PBEsol run on half-Heusler AgMgSb finished: density of electronic states g(E) within roughly 0.4 eV on either side of the Fermi level = 0.154 states/eV per atom
PBEsol run on Ag₃Ni, (111)-cut slab, about 9 Å thick, with Cu for the outermost Ag (remark: doubtful) finished: density of electronic states g(E) within roughly 0.2 eV on either side of the Fermi level = 0.592 states/eV per atom
PBEsol run on millerite (NiS) (R3m), (11-20) face, 9.4 Å film finished: mean NN distance = 2.184 Å, slab thickness d between the centres of the outermost atoms = 8.051 Å, shortest interatomic contact = 2.164 Å
rev-vdW-DF2 run on ZrHf₂Se₆ (C2/m), nanosheet, 1 layer finished: formation energy per atom = -1.3 eV per atom
SevenNet-0 (machine-learned potential) run on Al₂W₃Ti₃C₄ (P-3m1) finished: formation energy per atom = -0.5 eV per atom
RPBE run on CoFe₂ (R32), neutral iron-on-cobalt antisite, 24-atom cell finished: density of electronic states g(E) within roughly 0.4 eV on either side of the Fermi level = 1.493 states/eV per atom
PBE run on Mo₂TiSi₆ (C222) finished: density of electronic states g(E) within roughly 0.4 eV on either side of the Fermi level = 0.360 states/eV per atom
PBEsol run on AcH₂ (Fm-3m), (111) face, 10.1 Å film finished: E_vac − E_F = 2.5 eV